Ca2FeSbO6 (space group P21/c) by r2SCAN+U and HSE06 => maximum polar-mode LO frequency ωLO 742 1/cm
ordered Mg2.5Zn0.5N2 (space group Pmmn, orthorhombic) by r²SCAN => maximum polar-mode LO frequency ωLO 686 1/cm